When CdTlFCl₂ [P2₁/m, No. 11] is calculated with rVV10, the avg. 1NN shell distance (Cl site) is 2.691 Å.